Calculated properties

r²SCAN gives a (10-12) slab of anti-NiAs-type RhB (remark: on (10−12), with the saddle 0.03 eV below the gas) a dissociative adsorption barrier of gas-phase H2O (r2SCAN) of 0.00 eV.
r²SCAN predicts that the (112) surface of TiCo2B4 in Immm (remark: on (112), with the saddle 0.17 eV below the gas) has a dissociative adsorption barrier of gas-phase H2O (r2SCAN) of 0.00 eV.
r²SCAN predicts that a (110) slab of Li2PdSb in F-43m, cubic (remark: on (110), with the saddle 0.53 eV below the gas) has a dissociative adsorption barrier of gas-phase H2O (r2SCAN) of 0.00 eV.
r²SCAN predicts that the (20-1) surface of Hf5Zr3N2 in C2/m (remark: on (20−1)) has a dissociative adsorption barrier of gas-phase H2O (r2SCAN) of 0.00 eV.